Computed values

Compound, Case, Functional, Result
gaseous ScCl3(AsH3), name: (arsine)trichloroscandium, ωB97M-V//ωB97X-D3(BJ), Sc 3d character of the excess-electron orbital in the relaxed anion 56 %; Sc 4s character of the excess-electron orbital in the relaxed anion 13 %; H 1s character of the excess-electron orbital in the relaxed anion 4 %; portion of the geometry-optimised anion's extra-electron orbital falling outside the shells occupied in the free atoms 21 %; RMS radius of the excess-electron orbital in the relaxed anion 1.7 Å
gaseous ScCl3(NH3), name: amminetrichloroscandium, ωB97M-V//ωB97X-D3(BJ), Sc 3d character of the excess-electron orbital in the relaxed anion 58 %; Sc 4s character of the excess-electron orbital in the relaxed anion 18 %; portion of the geometry-optimised anion's extra-electron orbital falling outside the shells occupied in the free atoms 20 %; RMS radius of the excess-electron orbital in the relaxed anion 1.7 Å
gaseous ScMe, name: methylscandium, ωB97M-V//ωB97X-D3(BJ), Sc 3d character of the excess-electron orbital in the relaxed anion 69 %; Sc 4s character of the excess-electron orbital in the relaxed anion 8 %; portion of the geometry-optimised anion's extra-electron orbital falling outside the shells occupied in the free atoms 23 %; RMS radius of the excess-electron orbital in the relaxed anion 1.5 Å